DFT results

1. GaAs (gallium arsenide), Cu_Ga-Si_Ga pair: DFT-r2SCAN lowest energy found relative to the nearest pair (charge -1, 5.67 Å apart) 0.18 eV
2. 2H-MoS2 [P63/mmc], P on S's site next to Se on S's site: DFT-r2SCAN (remark: P_S–Se_S(-1) has its parts in two layers) lowest energy found relative to the nearest pair (charge -1, 4.44 Å apart) 0.05 eV, lowest energy found relative to the nearest pair (charge -1, 4.77 Å apart) 0.01 eV